Calculated properties

AlCuSe2 (P42/m, no. 84), Zn atom occupying a Cu lattice site, 1/8 substitution by HLE16 -> net μ_spin per cell 0.997 μ_B, largest on-site spin moment 0.350 μ_B
Ir2Nb2Ca (I4/mmm, no. 139), Mn atom occupying an Ir lattice site, 1/10 substitution by r2SCAN+SOC -> density of states within about 0.4 eV of the Fermi energy 0.484 states/eV per atom
Al5PdY3 (P31m, no. 157) by TPSS -> density of states within about 0.4 eV of the Fermi energy 0.348 states/eV per atom
β-CuCNS (P63mc, no. 186), Pd atom occupying a Cu lattice site, 1/8 substitution by r2SCAN+rVV10 (remark: doubtful) -> net μ_spin per cell 0.500 μ_B, largest on-site spin moment 0.184 μ_B
ScTiGe4 (Amm2), (010) surface, 9.3 Å film by HSE -> density of states within about 0.2 eV of the Fermi energy 0.439 states/eV per atom
In7As5Sb2 (Immm, no. 71) by HSE -> density of states within about 0.4 eV of the Fermi energy 0.456 states/eV per atom
Zn2AgLa(110) slab (Fm-3m, no. 225), film 12.1 angstroms in thickness by HISS -> work function Φ 3.2 eV
Ag5Pd2La4(100) slab (P2/m, no. 10), film 22.1 angstroms in thickness by HSE -> calculated energy band gap 0.0 eV